At the LC-ωPBE-D3(BJ)/SMD//B3LYP-D4 with no outer waters level, the reaction [ReO2(O2)(OH)(H2O)] + H2O2 ⇌ [ReO3(HO2)(H2O2)(H2O)] in aqueous solution (ligand, in any protonation state: peroxide) (remark: not checked against measurements, and ωB97M-V/SMD's mean absolute error on binding constants is 8.1 log units) shows a log10 of the equilibrium constant at 25 °C of -4.3.
According to DLPNO-CCSD(T)/CBS//B3LYP-D4 plus ωB97M-V/SMD solvation with no outer waters, the ligand-exchange equilibrium [Ta(O2)(OH)3(H2O)2] + H2O2 ⇌ [Ta(O2)2(OH)(H2O)3] + H2O in water (ligand, in any protonation state: peroxide) (remark: not checked against measurements, and ωB97M-V/SMD's mean absolute error on binding constants is 8.1 log units) has a log10 of the equilibrium constant at 25 °C of 2.1.
At the PBE0-D3(BJ)/SMD//B3LYP-D4 with no outer waters and a literature proton hydration energy level, the aqueous equilibrium [Hf(OH)2(H2O)6]²⁺ + Cl⁻ + H⁺ ⇌ [HfCl(OH)(H2O)6]²⁺ + H2O (remark: not checked against measurements, and ωB97M-V/SMD's mean absolute error on binding constants is 8.1 log units) shows a log10 of the equilibrium constant at 25 °C of 8.2.
At the r²SCAN-D4/SMD//B3LYP-D4 with no outer waters level, the ligand-exchange equilibrium [Zr(OH)4(H2O)2] + CH4N2O ⇌ [Zr(CH4N2O)(OH)4(H2O)] + H2O in water (ligand, in any protonation state: urea) (remark: not checked against measurements, and ωB97M-V/SMD's mean absolute error on binding constants is 8.1 log units) shows a log10 of the equilibrium constant at 25 °C of 1.2.